GGA-PBEsol predicts that the band of the O-H stretch of hydrogen-bonded OH bonded to Hf and Si (one mode per cell) at the reacting site before the step O-HfCl3* + Me2NNH2 → O-HfCl2(NHNMe2)* + HCl (earlier: HfCl4 binds at O-H and loses Cl as HCl) on Q³ α-cristobalite SiO₂(101) surface (4.9 SiOH nm⁻²) (1.6 nm² cell) (remark: not checked against measurements) has an IR band intensity per simulation cell (electric field along the surface normal) of 2.2 km/mol.